First-principles data

- bromoform (CHBr$_{3}$) [#173], at 2 GPa: HSE06+D3 calculated bandgap energy 4.96 eV